Simulation summary

CaHAt (P4/nmm) by HSE06 → computed smallest direct gap 4.01 eV, computed fundamental gap including spin–orbit effects 2.80 eV, computed direct band gap with SOC 3.22 eV
Sc3WRu4 (R-3m) by r2SCAN → ε″ (interband, 3 eV) 23, ε″ (interband, 5 eV) 14